Calculated properties

## CaZnF4 (space group I41/a), (112) surface
r2SCAN+rVV10 results
surface formation energy: 0.73 J m-2

## ZnMgSiTe4 (space group I-4), (110) slab
r2SCAN meta-GGA results
surface formation energy: 0.52 J m-2

## ZnCu2SiTeS3 (space group Pmn21), (010) slab
r2SCAN meta-GGA results
surface formation energy: 0.25 J m-2

## Al8Mn4Lu (space group I4/mmm), (101) slab
r2SCAN meta-GGA results
surface formation energy: 1.69 J m-2

## LaTeCl (space group P4/nmm), (001) slab
r2SCAN+rVV10 results
surface formation energy: 0.63 J m-2

## TbPO4 (space group P21/c), (001) surface
r2SCAN meta-GGA results
surface formation energy: 0.77 J m-2

## Co9YSi2 (space group I41/amd), (310) slab
r2SCAN meta-GGA results
surface formation energy: 2.13 J m-2

## Cr3AlMn2S8 (space group R-3m), (02-21) slab
r2SCAN meta-GGA results
surface formation energy: 0.94 J m-2

## Zr2Te3 (space group C2/m), (001) slab
r2SCAN meta-GGA results
surface formation energy: 0.40 J m-2

## Zr7Te (space group Fm-3m), (331) surface
r2SCAN meta-GGA results
surface formation energy: 1.55 J m-2

## LiNbO3-type TiNiO3, (01-15) slab
r2SCAN+U results
surface formation energy: 1.59 J m-2

## Hf3Sc3N5 (space group C2/m), (001) slab
r2SCAN meta-GGA results
surface formation energy: 1.99 J m-2

## OsGa (space group Pm-3m), (110) surface
r2SCAN meta-GGA results
surface formation energy: 1.87 J m-2

## BeMgS2 (space group I-42d), (102) slab
r2SCAN meta-GGA results
surface formation energy: 0.63 J m-2

## C40 TaSi2 (space group P6422), (10-12) slab
r2SCAN+rVV10 results
surface formation energy: 2.54 J m-2

## Mn2Co21B6 (space group Fm-3m), (111) surface
r2SCAN meta-GGA results
surface formation energy: 2.36 J m-2